Simulation summary

* single Co adatom on the Ru(0001) surface whose outermost layer is one-quarter Pt: r2SCAN+rVV10 (remark: the added element's arrangement is assumed) closest Ru separation at the diffusion saddle point (lowest-barrier hop) 2.36 Å, adatom height at the transition state of the easiest hop, relative to the clean surface's outermost atom 1.88 Å, net Bader charge at the saddle point of the lowest-energy hopping path 0.36 e, magnitude of the adatom's Hirshfeld spin moment at the transition state of the lowest-barrier hop 2.27 μB